Simulation summary

- NbMo2Se4Te2 in P-6m2: DFT-LDA average volume per atom 22.2 Å^3/atom
- C9Fe3O9Te2 in P-1, under an applied pressure of 0.5 GPa: r2SCAN+rVV10+SOC (remark: doubtful) electron effective mass 4.75 m0
- Pb5SnZnSe7 in R3m, at 6 GPa: MACE-MPA-0 (machine-learned potential) average volume per atom 25.4 Å^3/atom
- barium iridium oxide (Ba2Ir3O8) in C2/m, -1.2% (001) biaxial strain: MACE-MPA-0 (machine-learned potential) energy difference ΔE with respect to the unstrained lattice 1.181 meV per atom, average in-plane normal stress (+ tensile, − compressive) -1.030 GPa
- Pb3MgSe4 in I4/mmm: vdW-DF-cx (remark: doubtful: it includes the strain energy of another functional's geometry) formation energy -0.76 eV/atom
- Cu-Al compound Cu5Al4 in I4/mmm: r2SCAN meta-GGA calculated E_gap 0.00 eV
- hafnium copper germanide (HfCuGe) in P6_3/mmc: DFT (PBEsol) formation energy -0.51 eV/atom
- Fe-Cu-Al compound FeCuAl in P4/nmm, ++−− spin pattern: HSE06 hybrid DFT DOS near EF (about ±0.4 eV) 0.267 states/eV per atom, maximum atom-resolved spin moment 2.657 μ_B
- Al5Sb3Se3 in Pmm2, +0.8% uniaxial strain along [010]: HSE06 hybrid DFT calculated E_gap 1.45 eV
- Sr2Mn4Si3Ge in Amm2, under an applied pressure of 8 GPa: DFT (PBEsol) unit-cell parameter a 5.521 Å, lattice constant b 5.518 Å, cell parameter along the c axis 10.44 Å, crystallographic density Dx 5.761 g/cm^3, mean nearest-neighbour (NN) spacing 2.467 Å, shortest Si nearest-neighbour distance 2.309 Å
- B3Al5Sb7As in R3m: PET-MAD-S 1.6+D3(BJ) (machine-learned potential) K0 67 GPa
- In3AlP2Sb2 in Amm2: r2SCAN meta-GGA formation energy -0.29 eV/atom
- lutetium aluminum niobium oxide (Lu2AlNbO7) in Cm, +1.6% (001) biaxial strain: vdW-DF-cx calculated E_gap 3.93 eV
- PdAuBi2 in P-3m1, at 2 GPa: WC K0 103 GPa
- Ti-Mn-Pd-Cd compound TiMnPdCd in Pmmm, -0.75% (010) biaxial strain: DFT (PBEsol) (remark: doubtful) DOS near EF (about ±0.2 eV) 0.838 states/eV per atom, average vF 2.511 10⁵ m/s, spin polarization near the Fermi level -53.58 %, maximum atom-resolved spin moment 2.378 μ_B, energy difference ΔE with respect to the unstrained lattice 0.863 meV per atom, average in-plane normal stress (+ tensile, − compressive) -1.191 GPa
- Au-Cu compound Au7Cu in Fmmm: DFT-LDA DOS near EF (about ±0.2 eV) 0.283 states/eV per atom
- Hf3C2Sb in P6_3/mmc, +1.5% (0001) biaxial strain: DFT (PBEsol) average volume per atom 15.6 Å^3/atom
- calcium zirconium tin sulfide (Ca2ZrSnS6) in P2_1/c, +0.8% (001) biaxial strain: r2SCAN meta-GGA maximum first-shell bond length around zirconium 2.582 Å, strain perpendicular to the (001) plane -0.580 %
- La-Cu-Ga compound LaCuGa in P6_3/mmc: MVS DOS near EF (about ±0.2 eV) 0.983 states/eV per atom
- Ag-Cu-Co-Sn compound AgCu4CoSn2 in Pmm2, +2% (010) biaxial strain: optPBE-vdW average in-plane normal stress (+ tensile, − compressive) 2.872 GPa
- Cs4RbAuO2Te in P4/mmm, lattice parameters set to Cs4RbAuO2Se values: DFT (PBEsol) c33 56.99 GPa, c44 6.10 GPa, Poisson's ratio νH in the Hill approximation 0.333, polycrystalline longitudinal sound velocity 2.696 km/s, polycrystalline shear wave velocity 1.351 km/s, Debye temperature ΘD from the average sound velocity 137.4 K
- Ti-Ag compound TiAg3 in Fm-3m: DFT-LDA average volume per atom 15.9 Å^3/atom
- strontium manganese phosphide (SrMnP) in P4/nmm: DFT-LDA net magnetic moment μ 0.45 μ_B/atom
- Nb-W compound NbW7 in P4/mmm, +3.6% [110] uniaxial strain: DFT (PBEsol) DOS near EF (about ±0.2 eV) 0.393 states/eV per atom, energy difference ΔE with respect to the unstrained lattice 25.20 meV per atom, uniaxial stress (+ tensile, − compressive) 13.66 GPa
- AuSbAs in P2_13, under an applied pressure of 4 GPa: WC DOS near EF (about ±0.4 eV) 0.380 states/eV per atom
- Ga3Al2P4Sb in R3m, -1.5% (11-20) biaxial strain: SevenNet-0 (machine-learned potential) energy difference ΔE with respect to the unstrained lattice 3.593 meV per atom, average in-plane normal stress (+ tensile, − compressive) -1.734 GPa
- strontium silver telluride (SrAg2Te2) in P-3m1: r2SCAN meta-GGA average volume per atom 29.5 Å^3/atom
- C14H24Si2 in C2/m, under an applied pressure of 0.5 GPa: HISS (remark: doubtful) electron effective mass 2.22 m0
- tantalum oxide (Ta6O) in C2/m: r2SCAN meta-GGA DOS near EF (about ±0.4 eV) 0.573 states/eV per atom
- cesium iron selenide (Cs2FeSe2) in Ibam: PET-OMat-S (machine-learned potential) average volume per atom 36.7 Å^3/atom
- Au-Sn compound AuSn in P2_1/m: HSE06 hybrid DFT calculated E_gap 0.00 eV [measured: AuSn (B8_1, P63/mmc): band gap 0 eV (a metal, no gap)]
- MgZnPb2P4O16 in C2/m: DFT (PBEsol) electron effective mass 0.56 m0